Calculated properties

We ran PBEsol ΔSCF on HSE06 geometries on an O atom (bonded to 3 Hf at 2.06 to 2.11 Å; 3.9 Å from the defect's centre; 2.1 Å into the amorphous HfO2 from the interface) at interstitial H (charge +1; 5.8 Å into the amorphous HfO2 from the interface) in a stack of amorphous HfO2 on amorphous SiO2 (remark: atoms' shifts narrowly missed their lab check; one small model of the interface) and found that its O 1s core-level shift relative to the same atom in the defect-free structure is 0.00 eV, its initial-state contribution to the O 1s core-level shift relative to the same atom without the defect is 0.03 eV and its ΔEB^final(O 1s), screening term only, vs. the same atom without the defect is -0.03 eV.

When an O atom (neighbours Ga at 1.82 Å (which has 4 O), Ga at 1.85 Å (4 O), In at 2.16 Å (6 O); 3.89 Å from the defect) at an O vacancy (charge +2; the missing O was bonded to 1 In and 2 Ga; nearest metals Ga at 2.1 Å, Ga at 2.2 Å, In at 2.9 Å, In at 3.3 Å and Ga at 3.4 Å) in amorphous In-Ga-O with In:Ga = 1:2 is calculated with HSE06 ΔSCF on r²SCAN geometries (remark: not checked against measurements; a learned potential made the glass; without the cell's charged background, about 0.2 eV higher per unit of positive charge), the ΔEB(O 1s) with respect to the pristine-film O average is 0.55 eV.

When an O atom (bonded to C and Si, and to Al of the surface) of intact adsorbed SiPh(OMe)3 on OH-terminated amorphous Al2O3 (7.2 OH nm⁻²) (surface coverage 0.45 nm⁻²) is calculated with r²SCAN ΔSCF on r²SCAN+rVV10 geometries (remark: not checked against measurements; one small patch, and a learned potential made the glass; the surface is metastable, as it has a lower form), the core-level O 1s binding-energy shift (relative to O bonded to C and Si in gaseous SiPh(OMe)3, 1.42 and 1.63 Å from its heavy neighbours) is 1.01 eV, the initial-state part of the O 1s shift (relative to O bonded to C and Si in gaseous SiPh(OMe)3, 1.42 and 1.63 Å from its heavy neighbours) is 2.06 eV and the final-state (screening) part of the O 1s shift (relative to O bonded to C and Si in gaseous SiPh(OMe)3, 1.42 and 1.63 Å from its heavy neighbours) is -1.05 eV.

When an O atom (in CH3O3S, which has no bond to the surface; bonded to S; accepting an H bond from N, accepting an H bond from O; one of 3 alike) of reacted MeSO3H (split into CH3O3S (with no bond to the surface) and H (on N)) on NH2-, OH- and NH-terminated amorphous Si2N2O (1.7, 3.4 and 3.4 per nm², respectively) (surface coverage 0.85 nm⁻²) is calculated with HSE06 ΔSCF on r²SCAN+rVV10 geometries (remark: not checked against measurements; one small patch, and a learned potential made the glass; the surface is metastable, as it has a lower form; other products may be lower), the O 1s binding energy minus that of O bonded to S in gaseous CH3SO3H is -2.29 eV.

When an O atom (in ClMoO2; bonded to Mo, and to Co of the surface) of the adsorbed product of the step MoO2Cl2 → MoO2Cl* + Cl* on bare Co(0001) surface (surface coverage 1.19 nm⁻²) is calculated with r²SCAN ΔSCF on r²SCAN+rVV10 geometries (remark: not checked against measurements; the product may have lower forms), the O 1s binding energy shift relative to O bonded to Mo in gas-phase MoO2Cl2 (work function of the adsorbate-free surface added) is -3.36 eV, the O 1s BE shift, initial-state part (adsorbate-free surface WF added, reference: O bonded to Mo in gas-phase MoO2Cl2) is -0.35 eV and the O 1s BE shift due to final-state effects, referenced to O bound to Mo in MoO2Cl2 vapor (WF of the adsorbate-free surface added to the BE) is -3.01 eV.

When an O atom (bonded to 1 C at 1.26 Å and 1 Si at 1.74 Å with an angle of 134°; bonded to the added C; 1.2 Å into the amorphous SiO2 from the interface) at interstitial C (charge 0; 1.1 Å into the amorphous SiO2 from the interface) in a stack of SiO2/4H-SiC(1-100) is calculated with r²SCAN ΔSCF on HSE06 geometries (remark: atoms' shifts narrowly missed their lab check; one small model of the interface), the O 1s core-level shift relative to the same atom in the defect-free structure is 1.68 eV.

We ran LAK ΔSCF on r²SCAN geometries on an O atom (neighbours In at 2.11 Å (which has 5 O), In at 2.21 Å (6 O), In at 2.36 Å (6 O), In at 2.45 Å (4 O); 3.62 Å from the defect) at an O vacancy holding one H (charge -1; as H on metal; the missing O was bonded to 1 In and 2 Ga; nearest metals Ga at 1.6 Å, In at 1.7 Å, Ga at 2.1 Å, In at 3.5 Å and In at 3.6 Å) in amorphous In-Ga-Zn oxide (In:Ga:Zn = 4:1:1) (remark: not checked against measurements; a learned potential made the glass; it may ionize in a larger cell; metals trap two of the electrons, and in HSE06 such forms are almost never as stable as charge +1; without the cell's charged background, about 0.2 eV higher per unit of positive charge) and found that its ΔEB(O 1s) with respect to the pristine-film O average is -0.43 eV.

We ran HSE06 ΔSCF on r²SCAN geometries on the O atom (of those within 4 Å) whose 1s level changes most at an O vacancy (charge +2) in amorphous In-Ga oxide (In:Ga = 2:1) (remark: not checked against measurements; a learned potential made the glass; without the cell's charged background, about 0.2 eV higher per unit of positive charge; some sites aren't minima in HSE06; some sites include a lasting rearrangement of the glass) and found that its ΔEB(O 1s) relative to the O average in the defect-free film (mean of 35 sites) is 0.30 eV, its Eb(O 1s, lowest of 35 sites) − Eb(O 1s, defect-free film mean) is -1.03 eV, its O 1s chemical shift with respect to the average O 1s binding energy in the defect-free film, highest of 35 sites is 1.31 eV, its ΔEB(O 1s) averaged over the 11 sites with a first coordination shell of 2 In and 1 Ga, measured from the mean O value in the film without defects is 0.16 eV, its ΔEB(O 1s) averaged over the 7 sites with a first coordination shell of 2 In and 2 Ga, measured from the mean O value in the film without defects is 0.50 eV and its mean shift in O 1s core-electron binding energy (ΔCEBE) across the 5 sites whose first coordination shell is 3 In, measured from the O average in the defect-free film is 0.28 eV.

When a vacancy of Si next to interstitial H in ZrSiO4 (I41/amd) (charge -3, atom: O with 1 H at 0.98 Å and 2 Zr at 2.05 to 2.18 Å, 1.0 Å from the defect) is calculated with PBEsol ΔSCF on r²SCAN geometries (remark: such values missed their lab check), the O 1s BE shift vs. pristine crystal is -1.06 eV.

When an O atom (bonded to 3 Al at 1.78 to 1.90 Å; 2.3 Å from the defect's centre; 3.3 Å into the amorphous Al2O3 from the interface at the N face (000-1) of Al0.25Ga0.75N) at an O vacancy (charge 0; 1.7 Å into the amorphous Al2O3 from the interface at the N face (000-1) of Al0.25Ga0.75N) in a stack of Al2O3 on (0001) Al0.25Ga0.75N is calculated with PBEsol ΔSCF on HSE06 geometries (remark: atoms' shifts narrowly missed their lab check; one small model of the interface; the glass has partly ordered; atoms move off their sites; a bond of the stack has broken), the O 1s core-level shift relative to the same atom in the defect-free structure is 0.50 eV, the initial-state contribution to the O 1s core-level shift relative to the same atom without the defect is 0.75 eV and the ΔEB^final(O 1s), screening term only, vs. the same atom without the defect is -0.25 eV.

When an O atom (bonded to 2 H, and to Hf of the surface; donating an H bond to O) of intact adsorbed H2O on hydroxylated m-HfO2(-111) termination (per nm²: 2.3 terminal OH, 2.3 μ-OH, 2.3 H2O) (surface coverage 0.76 nm⁻²) is calculated with r²SCAN ΔSCF on r²SCAN+rVV10 geometries (remark: not checked against measurements), the O 1s XPS peak shift in binding energy, referenced to O with 2 bonded H neighbours in H2O vapour is -1.77 eV, the initial-state contribution to the oxygen 1s chemical shift from oxygen with 2 bonded hydrogen neighbours in H2O vapour is 0.74 eV and the O 1s core-level shift minus its initial-state part, relative to O bonded to 2 H in gas-phase H2O is -2.51 eV.

When an O atom (neighbours Ga at 1.85 Å (which has 4 O), Zn at 1.93 Å (4 O), Zn at 1.98 Å (4 O); 2.48 Å from the defect) at an O vacancy holding one H (charge -1; as H on metal; the missing O was bonded to 2 In and 1 Ga; nearest metals In at 1.9 Å, Ga at 1.9 Å, In at 2.4 Å, Zn at 2.6 Å and Zn at 3.3 Å) in amorphous In-Ga-Zn-O (In:Ga:Zn = 2:1:3) is calculated with r²SCAN ΔSCF (remark: not checked against measurements; a learned potential made the glass; it may ionize in a larger cell; metals trap two of the electrons, and in HSE06 such forms are almost never as stable as charge +1; without the cell's charged background, about 0.2 eV higher per unit of positive charge), the ΔEB(O 1s) with respect to the pristine-film O average is -0.09 eV.

When an O atom (bonded to 2 Hf at 1.97 to 2.31 Å and 1 Zr at 2.16 Å; 3.5 Å from the defect's centre; 2.3 Å into the amorphous Hf0.5Zr0.5O2 from the SiO2/Hf0.5Zr0.5O2 interface nearest the channel's lower face) at interstitial H (charge -1; 4.4 Å into the amorphous Hf0.5Zr0.5O2 from the SiO2/Hf0.5Zr0.5O2 interface nearest the channel's lower face) in a stack of Hf0.5Zr0.5O2/SiO2/Si(001) is calculated with r²SCAN ΔSCF on HSE06 geometries (remark: atoms' shifts narrowly missed their lab check; one small model of the interface; includes a wider rearrangement of the stack; without the defect, a final state kept from drawing electrons into an empty level; not converged with the cell's size), the O 1s core-level shift relative to the same atom in the defect-free structure is -0.29 eV.

We ran r²SCAN ΔSCF on O on C's site next to S on C's site in C (Fd-3m) (charge +2, atom: O with 3 C at 1.52 Å, part of the defect) (remark: such values missed their lab check; one k-point can split like atoms by about 0.3 eV) and found that its O 1s core-level shift with respect to the oxygen interstitial in the 0 charge state is 3.60 eV, its initial-state term of ΔEB(O 1s) (reference: interstitial O, defect charge 0) is 4.89 eV and its core-hole screening contribution to the O 1s binding-energy shift with respect to the oxygen interstitial with charge 0 is -1.29 eV.

We ran r²SCAN ΔSCF on an O atom (neighbours Zn at 1.89 Å (which has 4 O), Zn at 1.93 Å (3 O), Zn at 2.00 Å (4 O), Zn at 2.24 Å (4 O); 2.97 Å from the defect) at an O vacancy holding one H (charge +1; as H on metal; the missing O was bonded to 4 Zn; nearest metals Zn at 1.9 Å, Zn at 1.9 Å, Zn at 2.4 Å, Zn at 3.1 Å and Zn at 3.2 Å) in amorphous In-Zn oxide (In:Zn = 1:2) (remark: not checked against measurements; a learned potential made the glass; without the cell's charged background, about 0.2 eV higher per unit of positive charge) and found that its ΔEB(O 1s) with respect to the pristine-film O average is 0.04 eV.

We ran LAK ΔSCF on r²SCAN geometries on an O atom (neighbours Ga at 1.81 Å (which has 4 O), Ga at 1.83 Å (5 O), Zn at 2.12 Å (5 O); 2.91 Å from the defect) at an O vacancy holding one H (charge +1; as H on metal; the missing O was bonded to 3 Ga; nearest metals Ga at 1.7 Å, Ga at 2.7 Å, Ga at 2.8 Å, Ga at 3.1 Å and Ga at 3.4 Å) in amorphous Ga-Zn-O with Ga:Zn = 5:1 (remark: not checked against measurements; a learned potential made the glass; without the cell's charged background, about 0.2 eV higher per unit of positive charge) and found that its ΔEB(O 1s) with respect to the pristine-film O average is -0.44 eV.

When an O atom (neighbours Ga at 1.76 Å (which has 4 O), Ga at 1.77 Å (4 O); 3.58 Å from the defect) at an O vacancy (charge +2; the missing O was bonded to 3 Ga and 1 Zn; nearest metals Ga at 2.4 Å, Ga at 2.4 Å, Ga at 2.5 Å, Zn at 2.7 Å and Zn at 3.0 Å) in amorphous Ga-Zn oxide (Ga:Zn = 2:1) is calculated with HSE06 ΔSCF on r²SCAN geometries (remark: not checked against measurements; a learned potential made the glass; includes a lasting rearrangement of the glass; without the cell's charged background, about 0.2 eV higher per unit of positive charge), the ΔEB(O 1s) with respect to the pristine-film O average is -0.64 eV.

We ran r²SCAN ΔSCF on an O atom (neighbours Ga at 1.93 Å (which has 4 O), Ga at 1.95 Å (3 O), Zn at 2.01 Å (4 O), In at 2.55 Å (6 O); 3.16 Å from the defect) at interstitial H (charge -1; as H on metal; nearest metals Ga at 1.6 Å, Ga at 1.9 Å, Zn at 3.1 Å, In at 3.1 Å and Ga at 3.4 Å) in amorphous In-Ga-Zn-O (In:Ga:Zn = 2:1:2) (remark: not checked against measurements; a learned potential made the glass; usually not the lowest form at this charge; includes a lasting rearrangement of the glass; without the cell's charged background, about 0.2 eV higher per unit of positive charge) and found that its ΔEB(O 1s) with respect to the pristine-film O average is 0.86 eV.

We ran r²SCAN ΔSCF on an O atom (neighbours In at 2.10 Å (which has 5 O), In at 2.12 Å (4 O), Zn at 2.18 Å (4 O), In at 2.27 Å (5 O); 2.89 Å from the defect) at an O vacancy (charge 0; the missing O was bonded to 3 In and 1 Zn; nearest metals In at 1.2 Å, In at 2.2 Å, In at 2.4 Å, Zn at 2.6 Å and In at 3.6 Å) in amorphous In-Zn-O with In:Zn = 2:1 (remark: not checked against measurements; a learned potential made the glass; it may ionize in a larger cell) and found that its ΔEB(O 1s) with respect to the pristine-film O average is 0.35 eV.

We ran HSE06 ΔSCF on an O atom (bonded to 2 Ge at 1.77 to 1.83 Å with an angle of 134°; 2.8 Å from the defect's centre; 4.8 Å into the amorphous GeO2 from the interface) at an O vacancy (charge 0; 3.5 Å into the amorphous GeO2 from the interface) in a stack of (001)Ge/GeO2 structure (remark: atoms' shifts narrowly missed their lab check; one small model of the interface) and found that its O 1s core-electron binding energy shift (ΔCEBE), zeroed at the interior average of the amorphous GeO2 film without the defect is -0.14 eV.

We ran LAK ΔSCF on r²SCAN geometries on an O atom (neighbours Ga at 1.86 Å (which has 4 O), In at 2.03 Å (4 O), Zn at 2.07 Å (4 O); 2.88 Å from the defect) at an O vacancy (charge +2; the missing O was bonded to 4 In; nearest metals In at 2.2 Å, In at 2.5 Å, In at 2.6 Å, In at 2.7 Å and In at 3.1 Å) in amorphous In-Ga-Zn-O (In:Ga:Zn = 3:1:1) (remark: not checked against measurements; a learned potential made the glass; without the cell's charged background, about 0.2 eV higher per unit of positive charge) and found that its ΔEB(O 1s) with respect to the pristine-film O average is 0.75 eV.

When an O atom (neighbours Ga at 1.84 Å (which has 4 O), Ga at 1.89 Å (4 O), Ga at 2.24 Å (5 O); 3.41 Å from the defect) at an O vacancy holding one H (charge +1; as H on metal; the missing O was bonded to 3 Ga; nearest metals Ga at 1.8 Å, Ga at 2.0 Å, Ga at 2.1 Å, Ga at 3.1 Å and Ga at 3.6 Å) in amorphous In-Ga-O with In:Ga = 1:5 is calculated with r²SCAN ΔSCF (remark: not checked against measurements; a learned potential made the glass; without the cell's charged background, about 0.2 eV higher per unit of positive charge), the ΔEB(O 1s) with respect to the pristine-film O average is 0.16 eV.

When an O atom (bonded to 3 Hf at 1.98 to 2.13 Å; 3.4 Å from the defect's centre; 4.3 Å into the monoclinic HfO2(001) from the electrode's outer plane) at Nb on Hf's site (2.2 Å into the monoclinic HfO2(001) from the electrode's outer plane) in a stack of monoclinic HfO2(001) film with Ti3AlC(001) top and bottom electrodes is calculated with LAK ΔSCF on r²SCAN geometries (remark: atoms' shifts narrowly missed their lab check; one small model of the interface; the stack's own moments are left out), the O 1s core-level shift relative to the same atom in the defect-free structure is -0.81 eV.

We ran HSE06 ΔSCF on an O atom (bonded to 2 Si at 1.60 to 1.66 Å with an angle of 157°; 3.1 Å from the defect's centre; 0.7 Å into the amorphous SiO2 from the interface) at a Si dangling bond (backed by two Si and one Ge) (charge -1; 0.3 Å into the Si0.75Ge0.25 from the interface) in a stack of Si0.75Ge0.25(110) strained to Si, with nitrided SiO2 on top (remark: atoms' shifts narrowly missed their lab check; one small model of the interface) and found that its O 1s core-electron binding energy shift (ΔCEBE), zeroed at the interior average of the amorphous SiO2 film without the defect is -1.49 eV.